r²SCAN gives Ca$_{5}$LaN$_{4}$ (100) (space group No. 12) (15.2 Å thick) an average nearest-neighbor distance ⟨d$_{NN}$⟩ of 2.418 angstrom, a slab thickness between the outermost nuclei of 12.63 angstrom and a min. internuclear distance of 2.368 angstrom.
r²SCAN gives MnAu$_{2}$Ag (100) (space group No. 119) (4.0 Å thick) an average nearest-neighbor distance ⟨d$_{NN}$⟩ of 2.758 angstrom, a slab thickness between the outermost nuclei of 2.489 angstrom and a min. internuclear distance of 2.738 angstrom.
PBEsol gives a slab cut parallel to the (10$\bar{1}$0) plane of GdPdSb (thickness ≈ 8 Å, Pt substituted for the outermost Pd) an average nearest-neighbor distance ⟨d$_{NN}$⟩ of 2.716 angstrom, an out-of-plane distance between the outermost atoms of 9.235 angstrom and a shortest interatomic distance between a substituted site and the remainder of the film of 2.597 angstrom.
rVV10 gives a sheet of PdSeO3 (space group C2/m) (2 layers) an average nearest-neighbor distance ⟨d$_{NN}$⟩ of 1.808 angstrom, an out-of-plane distance between the outermost atoms of 10.66 angstrom and an avg. interlayer spacing of 6.200 angstrom.